Calculated properties

DFT (r2SCAN) predicts that Er6Pd2Al (space group Immm) has a cell volume per atom of 25.1 Å³/atom.
HSE06+SOC gives Ge/In0.25Al0.75P on Ge(110) a valence band offset of Ge with respect to In$_{0.25}$Al$_{0.75}$P of 1.49 eV, a computed energy gap of Ge of 0.716 eV and a computed energy gap of In$_{0.25}$Al$_{0.75}$P of 2.15 eV.